Q: What does revTPSS give for hexagonal Sn2InPd3 (P-6m2) (remark: doubtful: it includes the strain energy of another functional's geometry)?
A: The energy relative to the P6/mmm ordering with 60% unlike pairs is 48.61 meV atom⁻¹.